Computed values

langasite-type Ca3Ga2Ge4O14, temperature: 300
functional: Boltzmann equation in PET-MAD, on a structure that the potential relaxed and DFT didn't
MLIP-BTE ⟨κ_lat⟩ at 300 K: 1.32 W/(m K)
κL along the highest-κL direction (BTE, MLIP, 300 K): 1.75 W/(m K)
lowest principal lattice thermal conductivity (LTC) at 300 K from a phonon BTE calculation with a machine learning potential (MLP): 1.11 W/(m K)
κL,max/κL,min at 300 K (MLIP, BTE): 1.59
MLIP-BTE average κ_lat at 300 K with no isotope scattering: 1.34 W/(m K)
average fractional linewidth Γ/ω at T = 300 K from the phonon BTE with an ML potential: 5.57 %

Ca5Si7 (P-62m)
functional: r2SCAN, for the best-conducting or the mean polarisation
remark: above a zero of ε1 at 0.94 eV that is too damped to count
lowest plasmon energy ħω_p (highest-conductivity or averaged polarization): 13.90 eV

Cu3GeSe4 (I-42m)
functional: r2SCAN
magnetization M: 0.00 Bohr magnetons per atom

tetragonal SrHfO3 (I4/mcm), (001) surface
functional: r2SCAN
surface energy γ: 1.34 J m⁻²

KAs (P212121)
functional: AMSET without the carriers' screening of phonons (r2SCAN's bands fitted to HSE06's, with spin-orbit coupling)
POP share of the total hole scattering rate at 600 K (pure crystal): 97 %
AMSET p-type PF_best/PF_worst at 600 K and the optimal doping for the best axis: 33.8
p-type PF_max (AMSET, best axis, 600 K): 7.7 μW/(cm K²)
AMSET electrical conductivity at 600 K for a hole concentration of 10¹⁹ cm⁻³: 4 S/cm
μp from AMSET at 600 K and 10¹⁹ holes/cm³: 3 cm2/V·s

Ag2Ta4O11 (R-3c)
functional: r2SCANh
static dielectric constant ε0: 70.0

BaPd3Sb (Imma)
functional: r2SCAN
average volume per atom: 24.1 Å³ per atom

LiMg6 (P6_3/m), (21-31) surface
functional: r2SCAN
surface energy γ: 0.72 J m⁻²